Computed values

Formula & Space group & Case & Theory & Result \\
\hline
Ca2Cl3Br & P3m1 & - & PBE+D3(BJ) & single-crystal elastic constant C13 8.33 GPa; single-crystal elastic constant C33 17.45 GPa; single-crystal elastic constant C44 5.22 GPa \\
MgGa2GeN4 & Pmm2 & +2% biaxial strain in the (001) plane & PBEsol+D3 & calculated smallest valence-to-conduction band gap at the same k-point 0.934 eV \\
Al$_{2}$PBr & #187 & under 4 GPa & rev-vdW-DF2 & calculated VBM–CBM gap 0.00 eV \\
bcc tungsten & - & (001) plane strained biaxially by -4.5%, remaining dimensions unchanged & rVV10 & mean density of states in a window of roughly ±0.2 eV centred on E$_{F}$ 0.454 states/eV per atom; ⟨v$_{F}$⟩ 8.583 10⁵ m/s; energy relative to the unstrained structure 163.8 meV per atom; mean biaxial stress (tension positive) -39.66 GPa \\
Fe$_{3}$Ni$_{2}$ & #123 & biaxially strained by +0.75% in the (100) plane & PET-OMat-S (machine-learned potential) & energy relative to the unstrained structure 1.540 meV per atom; mean biaxial stress (tension positive) 2.881 GPa \\
Ba$_{2}$ZrTiO$_{6}$ & #139 & in the Sr$_{2}$ZrTiO$_{6}$ lattice & DFT-HSE06 & calculated smallest valence-to-conduction band gap at the same k-point 4.044 eV \\
ZrWMo$_{2}$N$_{4}$ & #10 & biaxially strained by +1% in the (010) plane & DFT-PBEsol & atomic volume 10.5 Å³/atom \\
K$_{4}$PbI$_{6}$ & #55 & uniaxial ε_[001] = +3%, ε$_{⊥}$ = 0 & DFT-PBEsol & average nearest-neighbor distance ⟨d$_{NN}$⟩ 3.364 Å; shortest Pb–neighbor distance in the first coordination shell 3.217 Å; d$_{max}$ from Pb to its first coordination shell 3.229 Å \\